Simulation summary

When Pnma SrSnO3(010) on I4/mmm Sr2TiO4(001) is calculated with r2SCAN+rVV10, the work of separation is 2.88 J/m², the shortest distance across is 2.09 Å and the interface dipole is 2.28 eV.
We ran r2SCAN+rVV10 on Pm-3m NbRh3(110) on F-43m ZnS(110) (remark: this method failed a lab check: work of separation) and found that its work of separation is 2.71 J/m².
We ran r2SCAN+rVV10 on the lanthanum gallate (100)/strontium pyroniobate (010) interface and found that its work of separation is 1.33 J/m², its shortest distance across is 2.36 Å and its interface dipole is 0.590 eV.
When the barium stannate (100)/calcium oxide (100) interface is calculated with r2SCAN+rVV10, the work of separation is 1.45 J/m², the shortest distance across is 2.09 Å and the interface dipole is 1.24 eV.
When Fm-3m CsH(110) on Pm-3m LaAlO3(110) is calculated with r2SCAN+rVV10, the work of separation is 0.966 J/m², the shortest distance across is 1.75 Å and the interface dipole is -2.76 eV.
When the sodium iodide (100)/scandium oxide (100) interface is calculated with r2SCAN+rVV10, the work of separation is 0.850 J/m², the shortest distance across is 2.10 Å and the interface dipole is 0.622 eV.
We ran r2SCAN+rVV10 on the SrHg (110)/AlGaN2 (100) [wurtzite (11-20)] interface (remark: this method failed a lab check: work of separation) and found that its work of separation is 1.33 J/m².
When the Hf3Te2 (001)/lithium chloride (100) interface is calculated with r2SCAN+rVV10 (remark: this method failed a lab check: work of separation), the work of separation is 0.327 J/m².
When C2/m Sc2Si2O7(110) on R-3c Ba3W2O9(11-23) is calculated with r2SCAN+rVV10, the work of separation is 0.925 J/m², the shortest distance across is 2.02 Å and the interface dipole is 0.798 eV.
We ran r2SCAN+rVV10 on the tungsten carbide (10-11)/PtSb (10-10) interface and found that its work of separation is 2.15 J/m², its shortest distance across is 2.26 Å and its contact potential is -0.409 eV.
We ran r2SCAN+rVV10 on the magnesium oxide (100)/RbNdS2 (0001) interface and found that its work of separation is 0.142 J/m², its shortest distance across is 3.68 Å and its interface dipole is 0.124 eV.
We ran r2SCAN+rVV10 on the zirconium carbide (100)/nickel diantimonide (010) interface and found that its work of separation is 1.35 J/m², its shortest distance across is 1.85 Å and its contact potential is -0.470 eV.
We ran r2SCAN+rVV10 on the hexagonal lanthanum (0001)/dihafnium sulfide (10-10) interface, coincidence cell 2 and found that its work of separation is 2.18 J/m², its shortest distance across is 2.81 Å and its contact potential is -0.900 eV.
When the lanthanum antimonide (100)/cadmium fluoride (111) interface is calculated with r2SCAN+rVV10 (remark: this method failed a lab check: work of separation), the work of separation is 0.971 J/m².
When Fd-3m ZnGa2O4(111) on Pn-3m Cu2O(111), fit 2 is calculated with r2SCAN+rVV10, the work of separation is 1.78 J/m², the shortest distance across is 1.87 Å and the interface dipole is -0.601 eV.
We ran r2SCAN+rVV10 on the Cr5B3 (101)/Na2PtO2 (010) interface (remark: this method failed a lab check: work of separation) and found that its work of separation is 2.84 J/m².